- La2MgRu (space group Cmcm): r2SCAN+rVV10 avg. Im ε$_{inter}$ for λ from 800 to 2500 nm 33